Computed values

Compound, Symmetry, System, Method, Remark, Result
Ruddlesden–Popper Sr₃V₂O₇, "I4/mmm, No. 139", "As substitutional on O (site 2 of 3), 1 in every 28 substituted", r²SCAN+D3(BJ), "doubtful: the cells may be in different spin or electronic states, so their differences needn't come from the stated change", "near-Fermi-level density of states (DOS, window half-width ≈ 0.4 eV) 0.224 states/eV per atom"
ordered MgSe₀.₂₅Te₀.₇₅, "R3m, No. 160", -, HSE06, -, volume per atom 31.7 Å3/atom